We ran HSE on a stannite copper manganese tin sulfide(001) slab (space group I-42m) (top layer half a plane of Cu, then 2 S, from the bulk band edges) and found that its ionization energy is 5.56 eV.

We ran HSE on the (101) surface of Al2SbP (space group I-42d) (ending in half a plane of Sb over Al, from the bulk band edges) and found that its ionization energy is 5.42 eV.

When a GaCaLiN2(010) slab (space group P21/c) (top layer CaGaN, then LiN, from the bulk band edges) is calculated with r²SCAN, the ionization energy is 3.92 eV.

When a VCuAg2Te4(001) slab (space group P-42m) (top layer half a plane of Cu, then 2 Te, from the bulk band edges) is calculated with r2SCAN+rVV10, the ionization energy is 4.45 eV.

When a ScCuLa2Te5(010) slab (space group Cmc21) (top layer Te, then ScTe, from the bulk band edges) is calculated with r2SCAN+rVV10, the ionization energy is 4.78 eV.

We ran r2SCAN+rVV10 on the (010) surface of NaErCl4 (space group P2/c) (ending in 2 Cl over Na, from the bulk band edges) (remark: 4f levels left out) and found that its ionization energy is 7.70 eV.

When a NaYPO4F(001) slab (space group C2/m) (top layer half a plane of Na2O2, then PO, from the bulk band edges) is calculated with HSE, the ionization energy is 7.79 eV.

When the (120) surface of Cu5O4(PO4)2 (space group P-1) (ending in half a plane of O over O, half a plane of O and CuO2P, from the bulk band edges) is calculated with r²SCAN, the ionization energy is 7.49 eV.

We ran HSE on the (01-12) surface of Cs2NaCrF6 (space group R-3m) (ending in Cs over F, from the bulk band edges) and found that its ionization energy is 6.09 eV.

When the (010) surface of SrLaMgTaO6 (space group Pc) (ending in 2 O over SrMgTaO, from the bulk band edges) is calculated with r²SCAN, the ionization energy is 6.69 eV.

We ran r2SCAN+U on the (100) surface of Ba2Ti6O13 (space group C2/m) (ending in O over Ba, from the bulk band edges) and found that its ionization energy is 3.90 eV.

When a Sn2Be2AsP3(11-1) slab (space group C2) (top layer As, then BeSn, from the bulk band edges) is calculated with r²SCAN, the ionization energy is 5.15 eV.

We ran r²SCAN on an orthorhombic lead zirconate(010) slab (top layer half a plane of O, then O, from the bulk band edges) and found that its ionization energy is 5.86 eV.

When the (001) facet of sodium hexafluorovanadate(III) (Na3VF6) (space group P21/c) (top layer Na, then F, from the bulk band edges) is calculated with HSE, the ionization energy is 5.53 eV.

When the (11-20) facet of cesium hexafluorobromate (CsBrF6) (space group R-3) (top layer F, then F and F, from the bulk band edges) is calculated with r²SCAN, the ionization energy is 8.33 eV.

We ran r²SCAN on a PrHF10B2(100) slab (space group P21/m) (top layer F (out of F3B), then F, B (out of FB), 2 F, F (out of FB), F2B (out of F3B) and Pr, from the bulk band edges) (remark: 4f levels left out) and found that its ionization energy is 11.38 eV.

When an InCu2BSe4(101) slab (space group I-4) (top layer Cu, then Se, from the bulk band edges) is calculated with HSE, the ionization energy is 5.62 eV.

We ran r²SCAN on a LaCN2F(010) slab (space group Cmcm) (top layer F, then La, 2 N and 2 C, from the bulk band edges) and found that its ionization energy is 6.28 eV.

When the (010) facet of calcium tantalum oxynitride (CaTaO2N) (space group Pmc21) (top layer 2 O, then O, from the bulk band edges) is calculated with r²SCAN, the ionization energy is 5.17 eV.

When the (101) surface of chalcopyrite CuAlSe2 (space group I-42d) (ending in Se over Al, Se and Al, from the bulk band edges) is calculated with HSE, the ionization energy is 6.01 eV.

When a cubic spinel zinc gallate(110) slab (top layer half a plane of O, then half a plane of Ga, half a plane of O and ZnGaO2, from the bulk band edges) is calculated with r²SCAN, the ionization energy is 7.74 eV.

When the (100) surface of Sr2CuF6 (space group Cmce) (ending in half a plane of Cu over 2 F, from the bulk band edges) is calculated with r²SCAN, the ionization energy is 7.88 eV.

We ran HSE on the (10-11) facet of calcium zirconate (CaZrO3) (space group R-3c) (top layer half a plane of CaO, then O, from the bulk band edges) and found that its ionization energy is 6.72 eV.

When a SnGe3Te4(010) slab (space group Pmn21) (top layer Ge, then SnTe4, from the bulk band edges) is calculated with r2SCAN+rVV10, the ionization energy is 4.30 eV.

We ran r²SCAN on a rocksaline MoMgN2(10-11) slab (top layer half a plane of Mg, then Mo, from the bulk band edges) and found that its ionization energy is 3.44 eV.

We ran r²SCAN on an Ag3YP2S8(100) slab (space group C2/c) (top layer S, then Ag, S and S, from the bulk band edges) and found that its ionization energy is 6.04 eV.

We ran r²SCAN on a Ru3Hf2Sb2(01-15) slab (space group R3m) (top layer Sb, then Ru and Hf, from the bulk band edges) and found that its ionization energy is 4.08 eV.

We ran r²SCAN on a ZnLa6Ge2S14(11-20) slab (space group P3) (top layer La, then La and S, from the bulk band edges) and found that its ionization energy is 4.47 eV.

When a Fe2La2S5(010) slab (space group Cmc21) (top layer FeS2, then S, from the bulk band edges) is calculated with r²SCAN, the ionization energy is 5.08 eV.

When a V2Sc2O7(001) slab (space group P-1) (top layer O, then ScO, from the bulk band edges) is calculated with HSE, the ionization energy is 5.64 eV.

When a ZnPrSbO(001) slab (space group P4/nmm) (top layer half a plane of Zn, then Sb, from the bulk band edges) is calculated with HSE (remark: 4f levels left out), the ionization energy is 4.73 eV.

We ran HSE on a MnSr3Si2O8(01-11) slab (space group P-3m1) (top layer half a plane of Sr, then O, from the bulk band edges) and found that its ionization energy is 3.90 eV.